Computed values

Ga2InAl2N5 (space group R3m), +2% biaxial strain in the (0001) plane by LDA => strain-induced change in total energy 13.11 meV atom⁻¹, average in-plane stress (tensile positive) 11.04 GPa
Hg₃SeTe₂ (space group P3m1), uniaxial strain ∥ [0001]: -1.2% by PET-OMAD-S (machine-learned potential) => strain-induced change in total energy 0.652 meV atom⁻¹, axial stress under uniaxial loading (tensile positive) -0.546 GPa
CoAl (space group P2₁3), [001] axis strained by +1%, remaining dimensions unchanged by SevenNet-l3i5 (machine-learned potential) => strain-induced change in total energy 1.037 meV atom⁻¹, axial stress under uniaxial loading (tensile positive) 2.678 GPa
K2NiF4-type Sr₂HfO₄, (100) plane strained biaxially by +1.6%, remaining dimensions unchanged by MACE-MPA-0 (machine-learned potential) => strain-induced change in total energy 7.280 meV atom⁻¹, average in-plane stress (tensile positive) 4.501 GPa